DFT results

cubic ordered Li2BeSn0.25Ge0.75 (P-43m, cubic) was studied in rSCAN (remark: doubtful: it includes the strain energy of another functional's geometry), where its energy of mixing from Li2BeSn and Li2BeGe in the F-43m structure equals 10.58 meV/atom.